Computed values

[DFT (PBEsol)] TiTaSi4 (titanium tantalum silicide) (F222), neutral Si vacancy (VSi) (14-fold site), 36-atom cell: density of states within about 0.4 eV of the Fermi level = 0.336 states/eV per atom
[LAK] SrHfBi6 (P4/mmm): density of states within about 0.4 eV of the Fermi level = 0.536 states/eV per atom